Simulation summary

With ωB97M-V/SMD//B3LYP-D4, we obtain for the aqueous MoO2(OH)-OMoO2OH + H3PO4 reaction (Mo–O cleavage, MoO3 cluster model) (no added explicit water, 1 mol L⁻¹ etchant, pathway initiated by coordination of the incoming group at the metal) (remark: this method missed its lab check; the metal has fewer neighbors than in many solids, so may react far more easily than its film; the metal may hold too few waters; ωB97M-V's barriers on metals are below measured ones; forms with a further bridge, which can be much lower, were left out) a largest free energy barrier at 25 °C measured from the reactants or any preceding minimum of 35.9 kJ mol⁻¹ and a lg(k/s⁻¹) per bond from Eyring theory at 25 °C and c(etchant) = 1 mol/L of 6.5. With ωB97M-V/C-PCM//B3LYP-D4, we obtain for the aqueous cleavage of the Si-Si bond of SiH3-SiH3 (a cluster model of silicon) by OH⁻ (no further explicit waters, etchant at 1 mol/L, associative path) (remark: this method missed its lab check; the vibrations don't confirm a saddle; with so few waters the barrier may be far off) a largest free energy barrier at 25 °C measured from the reactants or any preceding minimum of 18.6 kJ mol⁻¹ and a lg(k/s⁻¹) per bond from Eyring theory at 25 °C and c(etchant) = 1 mol/L of 9.5. Calculations on the aqueous cleavage of the Si-Si bond of Si(OSiH3)(SiH3)(OH)-SiH3 (a cluster model of silicon with oxygen) by F⁻ (3 added explicit waters, c(etchant) = 1 mol/L, associative path instead of the lowest path located) with DLPNO-CCSD(T)/CBS//B3LYP-D4 plus ωB97M-V/SMD solvation (remark: this method missed its lab check; rough, as a constrained structure stands in for a saddle) yield a largest free energy barrier at 25 °C measured from the reactants or any preceding minimum of 53.0 kJ mol⁻¹. With ωB97M-V/SMD//B3LYP-D4, we obtain for the aqueous cleavage of the Zn-S bond of Zn(OH)(H2O)2-SH (a cluster model of ZnS) by HCl (3 further explicit waters, etchant at 1 mol/L, its parts already together, an alternative to the lowest path found, a path on which the metal first binds the new group) (remark: this method missed its lab check; the metal has fewer neighbors than in many solids, so may react far more easily than its film; the metal may hold too few waters; ωB97M-V's barriers on metals are below measured ones) a largest free energy barrier at 25 °C measured from the reactants or any preceding minimum of 76.3 kJ mol⁻¹. With LC-ωPBE-D3(BJ)/SMD//B3LYP-D4, we obtain for the Zr–O bond-breaking reaction of the ZrO2 model cluster Zr(OH)3-OZr(OH)3 with HO2⁻ (O–O bond retained) in water (3 further explicit waters, etchant at 1 mol/L, a second alternative to the lowest path found, a path on which the metal first binds the new group) (remark: this method missed its lab check; the metal has fewer neighbors than in many solids, so may react far more easily than its film; the metal may hold too few waters; ωB97M-V's barriers on metals are below measured ones; forms with a further bridge, which can be much lower, were left out) a largest free energy barrier at 25 °C measured from the reactants or any preceding minimum of 40.7 kJ mol⁻¹. Calculations on the aqueous cleavage of the Si-Si bond of SiH(OSiH3)2-SiH3 (a cluster model of silicon's native oxide) by HF2⁻ with NH4⁺ (3 extra explicit H2O, [preassociated etchant] = 1 M, associative mechanism) with ωB97M-V/SMD//B3LYP-D4 (remark: this method missed its lab check; B3LYP-D4 and ωB97M-V disagree, so the saddle may be misplaced) yield a largest free energy barrier at 25 °C measured from the reactants or any preceding minimum of 72.9 kJ mol⁻¹ and a lg(k/s⁻¹) per bond from Eyring theory at 25 °C and c(preassociated etchant) = 1 mol/L of 0.0. With DLPNO-CCSD(T)/CBS//B3LYP-D4 plus ωB97M-V/SMD solvation, we obtain for the NH3-promoted aqueous hydrolysis of the Si-Si bond of SiH(OH)2-SiH3 (Si cluster model) (microsolvated by 3 extra waters, 1 mol/L etchant, associative route) (remark: this method missed its lab check) a largest free energy barrier at 25 °C measured from the reactants or any preceding minimum of 60.3 kJ mol⁻¹ and a lg(k/s⁻¹) per bond from Eyring theory at 25 °C and c(etchant) = 1 mol/L of 2.2. Calculations on aqueous-phase HF attack cleaving the Hf–N linkage of the Hf(OH)3-NH2 cluster representing an oxidized hafnium nitride surface (3 additional explicit H₂O, etchant at 1 mol L⁻¹, path starting with binding of the new group at the metal center) with ωB97M-V/C-PCM//B3LYP-D4 (remark: this method missed its lab check; the metal has fewer neighbors than in many solids, so may react far more easily than its film; the metal may hold too few waters; ωB97M-V's barriers on metals are below measured ones) yield a largest free energy barrier at 25 °C measured from the reactants or any preceding minimum of 56.4 kJ mol⁻¹ and a lg(k/s⁻¹) per bond from Eyring theory at 25 °C and c(etchant) = 1 mol/L of 2.9. With ωB97M-V/C-PCM//B3LYP-D4, we obtain for splitting of Si(CH3)F2–OSiH3 (a cluster mimicking low-k organosilica) at the Si–O bond by OH⁻ under aqueous conditions (microsolvated by 3 extra waters, 1 mol/L etchant, associative route) (remark: this method missed its lab check) a largest free energy barrier at 25 °C measured from the reactants or any preceding minimum of 46.3 kJ mol⁻¹ and a lg(k/s⁻¹) per bond from Eyring theory at 25 °C and c(etchant) = 1 mol/L of 4.7. Calculations on F⁻ attack on SiH(OH)2-H in water with cleavage of the Si–H bond (3 added explicit waters, c(etchant) = 1 mol/L, associative path instead of the lowest path located) with ωB97M-V/SMD//B3LYP-D4 (remark: this method missed its lab check) yield a largest free energy barrier at 25 °C measured from the reactants or any preceding minimum of 81.4 kJ mol⁻¹. With r²SCAN-D4/SMD//B3LYP-D4, we obtain for the aqueous cleavage of the Si-O bond of SiF3-OSO2OH (a cluster model of SiO2 in sulfuric acid) by water (helped by H3PO4) (3 further explicit waters, etchant at 1 mol/L, associative path) (remark: this method missed its lab check; a lower path may exist) a largest free energy barrier at 25 °C measured from the reactants or any preceding minimum of 29.7 kJ mol⁻¹ and a lg(k/s⁻¹) per bond from Eyring theory at 25 °C and c(etchant) = 1 mol/L of 7.6. Calculations on HO2⁻ oxidation of the Si-Si bond in SiF3-Si(SiH3)(GeH3)2, a cluster model of SiGe, in water (multistep oxidation in 1 M etchant with 3 extra explicit solvent waters) with PBE0-D3(BJ)/SMD//B3LYP-D4 (remark: this method missed its lab check) yield a largest free energy barrier at 25 °C measured from the reactants or any preceding minimum of 30.0 kJ mol⁻¹ and a lg(k/s⁻¹) per bond from Eyring theory at 25 °C and c(etchant) = 1 mol/L of 7.5. Calculations on the Si-Si bond oxidation of SiH3-SiH3 (silicon cluster model) by H2O2 in aqueous solution (multistep oxidation in 1 M etchant with 4 extra explicit solvent waters) with LC-ωPBE-D3(BJ)/SMD//B3LYP-D4 (remark: this method missed its lab check) yield a largest free energy barrier at 25 °C measured from the reactants or any preceding minimum of 145.2 kJ mol⁻¹ and a lg(k/s⁻¹) per bond from Eyring theory at 25 °C and c(etchant) = 1 mol/L of -12.6. Calculations on the aqueous cleavage of the Ga-N bond of Ga(OH)2(H2O)-NHGa(OH)2(H2O) (a cluster model of GaN) by H2SO4 (3 further explicit waters, etchant at 1 mol/L, its parts already together, a path on which the metal first binds the new group) with ωB97M-V/SMD//B3LYP-D4 (remark: this method missed its lab check; the metal has fewer neighbors than in many solids, so may react far more easily than its film; the metal may hold too few waters; ωB97M-V's barriers on metals are below measured ones; forms with a further bridge, which can be much lower, were left out) yield a largest free energy barrier at 25 °C measured from the reactants or any preceding minimum of 80.3 kJ mol⁻¹ and a lg(k/s⁻¹) per bond from Eyring theory at 25 °C and c(preassociated etchant) = 1 mol/L of -1.3. With LC-ωPBE-D3(BJ)/SMD//B3LYP-D4, we obtain for aqueous Si-N scission with F⁻ as the etching species (SiF3-N(CH3)SiH3 cluster for SiCN) (microsolvated by 3 extra waters, 1 mol/L etchant, associative route) (remark: this method missed its lab check; ωB97M-V's Si-N barriers are far below those from measured etch rates) a largest free energy barrier at 25 °C measured from the reactants or any preceding minimum of 39.3 kJ mol⁻¹ and a lg(k/s⁻¹) per bond from Eyring theory at 25 °C and c(etchant) = 1 mol/L of 5.9. Calculations on the aqueous cleavage of the Al-N bond of Al(OH)2(H2O)-NH2 (a cluster model of AlN) by acid hydrolysis with H3O⁺ (3 further explicit waters, etchant at 1 mol/L, hydrolysis) with ωB97M-V/SMD//B3LYP-D4 (remark: this method missed its lab check; the metal has fewer neighbors than in many solids, so may react far more easily than its film; the metal may hold too few waters; ωB97M-V's barriers on metals are below measured ones) yield a largest free energy barrier at 25 °C measured from the reactants or any preceding minimum of 38.4 kJ mol⁻¹ and a lg(k/s⁻¹) per bond from Eyring theory at 25 °C and c(etchant) = 1 mol/L of 6.1.